We ran r²SCAN on Li2CdSTe (P3m1) (under biaxial strain of +1.5% in the (0001) plane) and found that its electron band mass is 0.19 m0. We ran SevenNet-l3i5+D3(BJ) (machine-learned potential) on Sr5B3O9F (Cm) and found that its ΔE_f is -3.03 eV per atom.